Simulation summary

| Formula | Symmetry | Functional | Result |
|---|---|---|---|
| Sb₂O₂(SO₄) | P2₁2₁2, no. 18 | r2SCAN+rVV10 | Sb phonon band center 151 cm-1; S phonon band center 674 cm-1; O phonon band center 475 cm-1 |
| Ca₂Nb₂O₇ (calcium pyroniobate) | P1̄, no. 2 | DFT (r2SCAN) | Ca phonon band center 203 cm-1; Nb phonon band center 272 cm-1; O phonon band center 421 cm-1 |
| C₆H₃Li₂N₃O₇ | P2₁, no. 4 | r2SCAN+rVV10 | Li phonon band center 387 cm-1; C phonon band center 910 cm-1; O phonon band center 500 cm-1; N phonon band center 799 cm-1; H phonon band center 1555 cm-1 |
| Li₈PtO₆ | R3̄, no. 148 | DFT (r2SCAN) | Li phonon band center 449 cm-1; Pt phonon band center 190 cm-1; O phonon band center 422 cm-1 |
| Sr₆Y₂Al₄O₁₅ | C2, no. 5 | DFT (r2SCAN) | Sr phonon band center 127 cm-1; Y phonon band center 208 cm-1; Al phonon band center 491 cm-1; O phonon band center 402 cm-1 |
| Mg₂OS | Pmmn, no. 59 | DFT (r2SCAN) | Mg phonon band center 284 cm-1; O phonon band center 451 cm-1; S phonon band center 229 cm-1 |
| Na5Er4Si4O16F | I-4 | DFT (r2SCAN) | Na phonon band center 179 cm-1; Er phonon band center 141 cm-1; Si phonon band center 604 cm-1; O phonon band center 475 cm-1; F phonon band center 271 cm-1 |
| InSiSe₃ | P3̄1m, no. 162 | r2SCAN+rVV10 | In phonon band center 106 cm-1; Si phonon band center 372 cm-1; Se phonon band center 144 cm-1 |
| V₄Co₅As₅ | I4̄, no. 82 | DFT (r2SCAN) | V phonon band center 265 cm-1; Co phonon band center 254 cm-1; As phonon band center 205 cm-1 |
| Ta₃Si | P4₂/n, no. 86 | DFT (r2SCAN) | Ta phonon band center 136 cm-1; Si phonon band center 379 cm-1 |
| Sr₂CaTeO₆ | R3̄, no. 148 | DFT (r2SCAN) | Sr phonon band center 121 cm-1; Ca phonon band center 269 cm-1; Te phonon band center 266 cm-1; O phonon band center 411 cm-1 |
| Sr₅OSe₄ | I4, no. 79 | r2SCAN+rVV10 | Sr phonon band center 118 cm-1; O phonon band center 228 cm-1; Se phonon band center 128 cm-1 |
| brownmillerite Sr₂Fe₂O₅ | Ima2, no. 46 | r2SCAN+U | Sr phonon band center 145 cm-1; Fe phonon band center 254 cm-1; O phonon band center 385 cm-1 |
| Y3InC | Pm-3m | DFT (r2SCAN) | Y phonon band center 140 cm-1; In phonon band center 94 cm-1; C phonon band center 428 cm-1 |
| Mn₃TiS₆ | R3, no. 146 | DFT (r2SCAN) | Mn phonon band center 169 cm-1; Ti phonon band center 180 cm-1; S phonon band center 219 cm-1 |
| GdPt₂Si₂ | P4/nmm, no. 129 | DFT (r2SCAN) | Gd phonon band center 100 cm-1; Pt phonon band center 103 cm-1; Si phonon band center 306 cm-1 |
| Sr₂Hf₃S₈ | C2/m, no. 12 | r2SCAN+rVV10 | Sr phonon band center 117 cm-1; Hf phonon band center 111 cm-1; S phonon band center 243 cm-1 |
| Cs₃Cr₂Cl₉ | P6₃/mmc, no. 194 | r2SCAN+U+rVV10 | Cs phonon band center 59 cm-1; Cr phonon band center 246 cm-1; Cl phonon band center 175 cm-1 |
| Ca₂InNbO₆ | P2₁/c, no. 14 | DFT (r2SCAN) | Ca phonon band center 208 cm-1; In phonon band center 181 cm-1; Nb phonon band center 253 cm-1; O phonon band center 406 cm-1 |
| YCu₂Ge₂ | I4/mmm, no. 139 | DFT (r2SCAN) | Y phonon band center 131 cm-1; Cu phonon band center 146 cm-1; Ge phonon band center 181 cm-1 |
| MgTaV₂O₆ | P1, no. 1 | r2SCAN+U | Mg phonon band center 318 cm-1; Ta phonon band center 164 cm-1; V phonon band center 278 cm-1; O phonon band center 452 cm-1 |
| C8H18ClLiN2O4 | Fdd2 | r2SCAN+rVV10 | Li phonon band center 444 cm-1; C phonon band center 826 cm-1; O phonon band center 478 cm-1; N phonon band center 841 cm-1; H phonon band center 1692 cm-1; Cl phonon band center 95 cm-1 |
| alpha-trisodium hexafluoroaluminate | - | DFT (r2SCAN) | Na phonon band center 199 cm-1; Al phonon band center 467 cm-1; F phonon band center 304 cm-1 |
| Ag₃NbSe₂S₂ | Cmm2, no. 35 | r2SCAN+rVV10 | Ag phonon band center 88 cm-1; Nb phonon band center 217 cm-1; Se phonon band center 154 cm-1; S phonon band center 264 cm-1 |
| Sn3O4 | Pbam | DFT (r2SCAN) | Sn phonon band center 149 cm-1; O phonon band center 400 cm-1 |
| SnSb₄Se₇ | P3̄m1, no. 164 | r2SCAN+rVV10 | arithmetic mean of the phonon frequencies 103 cm-1; Debye temperature Θ_D based on the mean phonon frequency ⟨ω⟩ 197 K; maximum phonon gap 0 cm-1; zero-point vibrational energy (ZPVE) 19.1 meV per atom; c_V(298 K) 0.252 J g⁻¹ K⁻¹ |
| Tl₄ThTe₄ | C2/m, no. 12 | r2SCAN+rVV10 | Tl phonon band center 43 cm-1; Th phonon band center 86 cm-1; Te phonon band center 89 cm-1 |
| AlSbO₃ | R3̄, no. 148 | r2SCAN+rVV10 | Al phonon band center 432 cm-1; Sb phonon band center 179 cm-1; O phonon band center 492 cm-1 |
| TlErSe2 | R-3m | r2SCAN+rVV10 | Tl phonon band center 44 cm-1; Er phonon band center 101 cm-1; Se phonon band center 133 cm-1 |
| SrSc₂F₈ | C2/m, no. 12 | DFT (r2SCAN) | Sr phonon band center 124 cm-1; Sc phonon band center 291 cm-1; F phonon band center 305 cm-1 |
| Rh₂UO₆ | P4₂/mnm, no. 136 | DFT (r2SCAN) | Rh phonon band center 246 cm-1; U phonon band center 157 cm-1; O phonon band center 450 cm-1 |
| LiMgPdSn-type TiFeCoAl | - | DFT (r2SCAN) | Ti phonon band center 277 cm-1; Fe phonon band center 254 cm-1; Co phonon band center 238 cm-1; Al phonon band center 342 cm-1 |